Simulation summary

According to harmonic transition-state theory on optB88-vdW//rev-vdW-DF2, MoOCl4* → MoOCl3* + Cl* on Mo(110) precovered with 5.3 Cl/nm² (periodic surface cell of 1.12 square nanometres) (remark: the same calculation in rev-vdW-DF2 missed its lab check on clean surfaces' barriers; the layer rearranges into a higher form than its reference, and a lower one may exist) has a log10 of the reaction probability per collision from the gas (300 °C, if the layer doesn't block it) of 0.0.